Simulation summary

Formula & Symmetry & Theory & Bulk modulus [GPa] \\
\hline
monoclinic Ge$_{2}$HgMgTe$_{4}$ & P2/m & GGA-PBEsol & 55 \\
tetragonal AgK$_{5}$O$_{2}$Po & P4/mmm & LDA & 27 \\